crystal; space group; system; theory; remark; result
orthorhombic ScGe3; Cmcm; neutral point defect v(Ge) (site 2 of 3), 32-atom cell, Ge-rich growth conditions; r2SCAN+SOC; doubtful: it includes the strain energy of another functional's geometry; formation energy 1.30 eV
trigonal Ni2YCaAs2; P-3m1; point defect Sb(As), 5.56% Sb doping; DFT (r2SCAN); -; electronic DOS in a window of about ±0.4 eV centered on the Fermi energy 0.486 states/eV per atom
(110)-oriented tetragonal Al3Sc2La surface; P4/mmm; d_slab = 4.9 Å; DFT (r2SCAN); -; specific surface energy 1.10 J m⁻²
tetragonal ordered InP0.25As0.5Sb0.25; P-4m2; point defect Ge(P), substituted fraction x = 1/4; PBEsol+D3(BJ); -; theoretical gap between the highest occupied and lowest unoccupied levels 0.000 eV